Simulation summary

## interface between Fe(110) and YVO4(100) (zircon structure)
r2SCAN+rVV10 results
remark: this method failed a lab check: a work of adhesion's change between two substrates
work of interfacial separation per unit area: 1.35 J/m^2
Wad (capped at 2γ_metal): 1.35 J/m^2
contact angle θ: 122 deg

## film of CoSn2 on F-terminated diamond(111)
r2SCAN results
interface energy per unit area: -5.18 J/m^2

## cubic AuZn(110)/cubic FeCo(110) interface
r2SCAN+rVV10 results
interface separation energy: 3.49 J/m^2
shortest nearest-neighbor distance across the interface: 2.53 Å
work function of the film minus that of the substrate: -0.32 eV

## interface between crystalline Nb3HfN4 and HfO2
r2SCAN results
remark: a learned potential made the glass; this method failed its lab check
effective work function (EWF): 3.516 eV